According to PBE, PbSi2CGe2 (P3m1) has a D(E) averaged from about 0.2 eV below to about 0.2 eV above E_F of 0.304 states/eV per atom, an isotropic shear modulus μ (Hill approximation) of 15.81 GPa, a VRH Young's modulus of 43.37 GPa, a C11 of 119.5 GPa, a C12 of 52.10 GPa and a C13 of 23.76 GPa.
At the PBEsol level, PtNiSi2 (Pmn21) (+3% uniaxial strain along [010], other dimensions held) shows a D(E) averaged from about 0.2 eV below to about 0.2 eV above E_F of 0.281 states/eV per atom and a uniaxial stress (tension positive) of 7.812 GPa.
According to r2SCAN, Pt2CoNiSi4 (Pm) (on the lattice of Pt2PdNiSi4) has a D(E) averaged from about 0.2 eV below to about 0.2 eV above E_F of 0.284 states/eV per atom.
At the LDA level, C54-titanium disilicide shows a D(E) averaged from about 0.2 eV below to about 0.2 eV above E_F of 0.366 states/eV per atom.
According to PBEsol, NaAlSi (P4/nmm) (+2.25% biaxial strain in the (001) plane, other dimensions held) has a D(E) averaged from about 0.2 eV below to about 0.2 eV above E_F of 0.138 states/eV per atom, an E(ε) − E(0) of 6.332 meV/atom and a mean in-plane stress σ_∥ (positive = tensile) of 2.408 GPa.
At the PBEsol level, SmMn2Si2 (I4/mmm) (-3% biaxial strain in the (001) plane) shows a D(E) averaged from about 0.2 eV below to about 0.2 eV above E_F of 1.950 states/eV per atom, an electron spin polarization in an energy window around E_F of 74.22 %, a highest spin magnetic moment among all atomic sites of 5.340 μB, an E(ε) − E(0) of 15.46 meV/atom and a mean in-plane stress σ_∥ (positive = tensile) of -6.013 GPa.
According to PBEsol, ZrAgSi2 (P4/nmm) (+3.6% shear strain between [110] and [001]) has a D(E) averaged from about 0.2 eV below to about 0.2 eV above E_F of 0.406 states/eV per atom, an E(ε) − E(0) of 5.747 meV/atom and a σ_shear of 3.079 GPa.
At the AM05 level, a 2D sheet of FeOCl (ferric oxychloride) (remark: not the ground state) shows a D(E) averaged from about 0.2 eV below to about 0.2 eV above E_F of 1.010 states/eV per atom, an electron spin polarization in an energy window around E_F of -48.22 % and a highest spin magnetic moment among all atomic sites of 3.385 μB.
At the PBE level, ordered Hf0.4Ti0.6C (R-3m) (-0.5% biaxial strain in the (0001) plane) shows a D(E) averaged from about 0.2 eV below to about 0.2 eV above E_F of 0.155 states/eV per atom, an E(ε) − E(0) of 0.934 meV/atom and a mean in-plane stress σ_∥ (positive = tensile) of -2.667 GPa.
According to PBEsol, CoIr2Si6 (I4/mmm) has a D(E) averaged from about 0.2 eV below to about 0.2 eV above E_F of 0.353 states/eV per atom.
According to PBEsol, V3Cr3Ga2 (Pmm2) (+3.38% shear strain between [001] and [010]) has a D(E) averaged from about 0.2 eV below to about 0.2 eV above E_F of 1.037 states/eV per atom.
At the LDA level, TaMoSSe3 (P3m1) (+2% biaxial strain in the (0001) plane) shows a D(E) averaged from about 0.2 eV below to about 0.2 eV above E_F of 0.457 states/eV per atom.
According to PBEsol+D3(BJ), a 2D sheet of In2Te3 (diindium tritelluride) has a D(E) averaged from about 0.2 eV below to about 0.2 eV above E_F of 0.384 states/eV per atom.
At the PBEsol level, NiAg2Al5 (Pmm2) shows a D(E) averaged from about 0.2 eV below to about 0.2 eV above E_F of 0.360 states/eV per atom.
According to PW91, Mo2NbN3 (P-3m1) has a D(E) averaged from about 0.2 eV below to about 0.2 eV above E_F of 0.584 states/eV per atom.
According to LDA+SOC, moncheite (platinum ditelluride) has a D(E) averaged from about 0.2 eV below to about 0.2 eV above E_F of 0.466 states/eV per atom and an average electron speed at the Fermi level of 5.278 10⁵ m/s.